At the r2SCAN meta-GGA level, Ba2TeBr2 [#164] shows an ε∞ (r2SCAN) of 3.92. At the r2SCAN meta-GGA level, the (012) face of intermetallic LaPd2In2 [#11] shows an E_surf of 1.08 J/m2. According to r²SCAN+rVV10, LaEuN2 [R-3m] has a maximum magnetic moment on an individual atom of 6.26 Bohr magnetons, a magnetization of 1.01 T, a magnitude of the spin polarisation P at the Fermi energy of 100 % and an energy gain of the FM state over the most stable alternative spin configuration of 13 meV per magnetic atom. According to RPA, on RPBE's structures, the (01-12) face of La2Rh3Ge (lanthanum rhodium germanide) [#166] has an E_ads^RPA(OH) of -1.19 eV, a ΔE_O* (RPA) of -1.48 eV and a RPA relative adsorption energy Ead(O) − Ead(OH) of -0.29 eV. According to r2SCAN meta-GGA, a neutral N monovacancy in Nb3N2 (niobium nitride) [#71] (N-rich conditions) has a defect formation energy of 2.04 eV. At the r²SCAN+rVV10 level, NASICON-type AgZr2P3O12 shows a total magnetic moment per atom of 0.00 Bohr magnetons per atom. At the r²SCAN+DMFT at 600 K, paramagnetic level, CuNi3O6 [Cmmm] (double counting: following, kelvin: 600) shows an energy gap from paramagnetic DMFT of 0.0 eV. At the r2SCAN meta-GGA level, ZrAl4C4 (zirconium aluminum carbide) [#164] shows a mass density of 3.87 g/cc, an energy above the lowest-energy combination of other phases of 18 meV/atom, a cohesive energy Ec of 6.01 eV/atom and an electronic DOS g(EF) of 0.14 per eV per atom. According to r2SCAN meta-GGA, Ti8C2N [#12] has a total magnetic moment per atom of 0.00 Bohr magnetons per atom. At the r²SCAN+rVV10 level, the (100) face of defect chalcopyrite Al2HgTe4 (atoms: as cut) shows a semilocal IP of 6.12 eV and a χ (semilocal DFT) of 4.59 eV. According to DFT (PBEsol), the (120) face of orthorhombic SnSrO3 [#62] has an E_surf of 1.37 J/m2. According to the study of a defect in DD-RSH-CAM (with r²SCAN's lattice and size correction), interstitial Al in AgInS2 [Pna21] has a depth of the deepest CTL from the closest band edge (DD-RSH-CAM functional) of 0.59 eV.